DFT results

At the r²SCAN level, Fe2Co4GaSi (No. 123) shows a maximum magnetic moment on an individual atom of 3.04 μB, a μ_0M_s of 1.44 T, an absolute DOS spin polarization at E_F of 100 % and a min(E_non-FM) − E_FM of 267 meV per magnetic atom.